Cs2CaCl2I2 [I4/mmm]
functional: PBEsol+D3(BJ)
hole mass (harmonic mean over directions): 1.019 m_e
shear modulus (Hill average): 6.67 GPa
Young's modulus (Hill average): 18.13 GPa
elastic constant C11: 49.03 GPa
elastic constant C12: 14.57 GPa

Zr$_{4}$CuAs [P4/mcc, no. 124]
functional: r2SCAN
lattice constant a: 6.555 Å
lattice constant c: 5.454 Å

AgCoF4 [Cmmm], (010) surface, 10.9 Å film
functional: r²SCAN+rVV10
remark: not the ground state
electron affinity: 6.77 eV

Na$_{6}$FeS$_{4}$ [P6$_{3}$mc, no. 186], Fe-site Cu, 1/4 substitution
functional: PBEsol
density of states within about 0.4 eV of the Fermi level: 0.259 states/eV per atom
spin polarisation near the Fermi level: -87.87 %
net spin moment of the cell: 13 μB
largest spin moment on one atom: 3.266 μB

CsCl$_{2}$ [I4/mmm, no. 139], (100) face, slab thickness = 9.4 Å
functional: MACE-MPA-0 (machine-learned potential)
surface energy: 0.21 J/m2

Ni$_{2}$VPO$_{7}$ [Cm, no. 8], neutral O-site vacancy (site 3 of 5), 33-atom cell, chemical potentials of the pure elements
functional: HSE06
formation energy: 4.64 eV

Ge$_{11}$C [C2, no. 5], neutral Ge self-interstitial, Ge-rich limit, 24-atom supercell
functional: HSE06
remark: doubtful: it includes the strain energy of another functional's geometry
formation energy: 1.75 eV

Pd$_{2}$Al [Pnma, no. 62]
functional: HSE03
density of states within about 0.4 eV of the Fermi level: 0.313 states/eV per atom

Cs$_{2}$Mg$_{2}$KTlTe$_{4}$ [Cm, no. 8]
functional: HSE06
remark: doubtful: the cell and its end members may not have kept one structure
energy of mixing from CsMgTlTe2 and CsMgKTe2 in the C2/m structure: 5.155 meV/atom

In$_{5}$Te$_{2}$SeS$_{2}$ [C2/m, no. 12], neutral S self-interstitial, cell size N$_{atoms}$ = 30
functional: PBEsol
density of states within about 0.4 eV of the Fermi level: 0.350 states/eV per atom

SrRhNiGa$_{2}$ [I-4m2, no. 119], Rh-site Co, 1/5 substitution
functional: PBEsol
density of states within about 0.4 eV of the Fermi level: 0.483 states/eV per atom

HfNiP [P-6m2, no. 187], Ni-site Fe, 1/12 substitution
functional: r²SCAN+rVV10
substitution energy: 1.27 eV

K$_{2}$Li$_{2}$SSe [P4mm, no. 99]
functional: AM05
calculated widest gap near the Fermi level: 2.889 eV
calculated gap between filled and empty levels: 2.889 eV

Mn$_{4}$Ni$_{5}$PdCu$_{2}$ [I4mm, no. 107]
functional: r2SCAN
magnetic moment: 1.58 μB/atom

Yb$_{2}$Au$_{2}$Pb [P4/mbm, no. 127], Pb-site Sn, 1/6 substitution
functional: HISS
density of states within about 0.4 eV of the Fermi level: 0.355 states/eV per atom

Hf2SeTe3 [Pm]
functional: r²SCAN+D3(BJ)
volume: 29.6 Å³/atom

Mg$_{2}$ZnSSe$_{2}$ [Cmc2$_{1}$, no. 36]
functional: HISS+SOC
calculated band gap: 3.89 eV

Au$_{8}$In [C2/m, no. 12]
functional: PBEsol
mean distance from Au to its 12 nearest neighbours: 2.908 Å

TiSe, (11-20) film, about 8 Å thick, with Te for the outermost Se
functional: MS1
density of states within about 0.2 eV of the Fermi level: 0.688 states/eV per atom

Pd$_{8}$AuSn$_{2}$ [Immm, no. 71], (001) face, slab thickness = 12.0 Å
functional: PBEsol
density of states within about 0.2 eV of the Fermi level: 0.525 states/eV per atom

Y3ZnN [Cmcm], (100) surface, 7.0 Å film
functional: PBEsol
surface energy: 1.22 J/m2

Zr$_{2}$Co$_{3}$Si$_{5}$ [C2/c, no. 15], Si-site Ge (site 1 of 3), 1/20 substitution
functional: PBEsol
density of states within about 0.4 eV of the Fermi level: 0.363 states/eV per atom
spin polarisation near the Fermi level: -2.42 %
net spin moment of the cell: 1.013 μB
largest spin moment on one atom: 0.280 μB

Ca$_{6}$Pd$_{2}$Ge [P31m, no. 157]
functional: mBEEF
density of states within about 0.4 eV of the Fermi level: 0.552 states/eV per atom

rhombohedral BiFeO$_{3}$ [R3c, no. 161], Fe-site Co, 1/6 substitution
functional: PBEsol
substitution energy: 1.14 eV

Zr$_{3}$Ti$_{2}$S$_{10}$ [C2/m, no. 12]
functional: MACE-MPA-0+D3(BJ) (machine-learned potential)
shear modulus (Hill average): 24.25 GPa
Young's modulus (Hill average): 61.75 GPa
Poisson's ratio (Hill average): 0.273

Pd3Au3Ga2 [P-62m], Zn substituting for Pd, 1 in 9
functional: HSE06
remark: doubtful
substitution energy: 0.79 eV

Ti$_{3}$MoRh$_{2}$ [P4/mmm, no. 123], (110) face, slab thickness = 8.8 Å
functional: r2SCAN
surface energy: 2.24 J/m2

CrNiN$_{2}$ [I-42d, no. 122], neutral Cr-site vacancy, 32-atom cell, chemical potentials of the pure elements
functional: PBEsol
formation energy: 3.51 eV

NbIr [P4/mmm, no. 123], Ir-site Re, 1/16 substitution
functional: r²SCAN-L
remark: doubtful: it includes the strain energy of another functional's geometry
substitution energy: 1.54 eV

Mg$_{2}$NbRh$_{4}$In [P4/mmm, no. 123], Rh-site Ni, 1/16 substitution
functional: HISS
density of states within about 0.4 eV of the Fermi level: 0.247 states/eV per atom

CoPt$_{2}$Cu [I4/mmm, no. 139], (100) face, slab thickness = 3.8 Å
functional: v2-sregTM
work function: 5.25 eV

MgRhIn$_{2}$ [Cmcm, no. 63], (001) face, slab thickness = 16.8 Å
functional: r2SCAN
work function: 3.97 eV